Calculated properties

magnesium aluminate spinel, -0.8% biaxial strain in the (111) plane
functional: HSE06
theoretical band gap E_g: 7.30 eV